crystal & space group & functional & remark & excess enthalpy over a mechanical mixture of R-3m Mo2Cr3Fe and R-3m Mo2Mn3Fe [meV per atom] \\
\hline
Mo2MnCr2Fe & C2/m, No. 12 & r2SCAN meta-GGA & doubtful: the cells may be in different spin or electronic states, so their differences needn't come from the stated change & 11.61 \\